With GGA-PBEsol, we obtain for the (1 1 0) surface of Y4AgAl3 (P4/mmm, No. 123) (5.0 Å film) a work function of 3.13 eV.
Calculations on a sheet of ScHfTe4 (P2/m) (3 layers) with HSE06+D3(BJ) yield a work function of 5.82 eV.